DFT results

Compound & Symmetry & Functional & Average on-site IFC (Mg) [N/m] & Average on-site IFC (Zn) [N/m] & Average on-site IFC (Mn) [N/m] & Average on-site IFC (O) [N/m] \\
\hline
Mg$_2$ZnMnO$_4$ & #121 & r²SCAN+U & 213 & 172 & 174 & 199 \\